Calculated properties

LDA predicts that Zr replacing U in hexagonal UCuSb (#194) (substituted fraction x = 1/12) (remark: doubtful: it includes the strain energy of another functional's geometry) has a substitution energy E_sub of -1.0 eV. r2SCAN predicts that Ni substituting for Au (next to 1 Au, 4 Bi, 4 Cu and 1 Sn) in Au2Cu2SnBi (I4mm) (1 in 10) has a substitution energy E_sub of 0.2 eV. r2SCAN+D3(BJ) gives vanadium replacing Pt in 1T-platinum diselenide (substituted fraction x = 1/9) a substitution energy E_sub of -0.6 eV. PBEsol gives Ni substituting for Al (site 2 of 7) in Hf5Al11 (P4mm) (1 in 22) a substitution energy E_sub of -0.2 eV. rVV10 gives Al replacing Ga in monoclinic ordered In0.5Ga0.5S0.5Se0.5 (#12) (substituted fraction x = 1/6) a substitution energy E_sub of -0.6 eV. WC predicts that vanadium replacing W in tetragonal TaWGeSi3 (#99) (substituted fraction x = 1/4) (remark: doubtful: it includes the strain energy of another functional's geometry) has a substitution energy E_sub of -0.4 eV. vdW-DF3-opt1 predicts that N replacing C in Ti2GaC MAX phase (#194) (substituted fraction x = 1/8) has a substitution energy E_sub of -2.4 eV. HSE06+D3(BJ) gives Li replacing Ta (site 2 of 2) in 4Hb-tantalum disulfide (#194) (substituted fraction x = 1/12) a substitution energy E_sub of 3.0 eV. r2SCAN+rVV10 predicts that La substituting for Nb in delta′-NbN (P63/mmc) (1 in 18) (remark: doubtful: it includes the strain energy of another functional's geometry) has a substitution energy E_sub of 2.3 eV. HSE06 predicts that Sn substituting for Sb in Sr2ZnSb2 (Ibam) (1 in 12) has a substitution energy E_sub of 1.7 eV. SevenNet-l3i5+D3(BJ) (machine-learned potential) gives S replacing O (site 2 of 4) in monoclinic UI2O8 (#14) (substituted fraction x = 1/32) a substitution energy E_sub of 2.7 eV. HSE06 predicts that Mg replacing Zn in tetragonal Ir3ZnGa2 (#123) (substituted fraction x = 1/4) has a substitution energy E_sub of -0.5 eV. TM predicts that Ag replacing Sb (3-fold site) in rhombohedral Sb4Te3 (#166) (substituted fraction x = 1/16) (remark: doubtful: it includes the strain energy of another functional's geometry) has a substitution energy E_sub of 1.0 eV. MACE-MPA-0 (machine-learned potential) gives Hf substituting for Ti (site 4 of 4) in Ti8CN4 (P-4m2) (1 in 16) a substitution energy E_sub of 0.1 eV. HSE06 predicts that In replacing Zn (site 1 of 3) in trigonal CdHg2Zn3S6 (#156) (substituted fraction x = 1/12) (remark: doubtful) has a substitution energy E_sub of 1.3 eV. r2SCAN predicts that Ti replacing Nb in A15 niobium-tin (substituted fraction x = 1/24) (remark: doubtful: the cells may differ in a second way, such as a distortion that only some of them made, so their differences needn't come from the stated change) has a substitution energy E_sub of -0.1 eV.